DFT-r2SCAN gives the (0001) C14 Laves phase Cr₂Ti surface (terminated by a half layer of Cr, with Ti beneath) a Δz of surface Cr (positive away from the slab center) of -0.27 Å.
r²SCAN with HSE06 band edges predicts that a Sr vacancy defect in Be₃O₄Sr (P6̄2c) (remark: further charges may be stable) has a charge-state transition level (1-/2-) referenced to the VBM of 2.08 eV and a charge-state transition level (1-/2-) under the CBM of 3.64 eV.
r²SCAN with HSE06 band edges predicts that a F-on-O substitution in Mg₄O₉Sb₂ (P3̄c1) (12g position, fractional coordinates 0.03, 0.35, 0.91, growth environment where the defect forms most readily) has a formation energy with the Fermi level at midgap of 0.28 eV.
r²SCAN+rVV10 gives a (0001) slab of ZrSe₂ (zirconium diselenide) (R3̄m) (Se-terminated, with Zr beneath) a surface energy σ of 0.14 J m-2.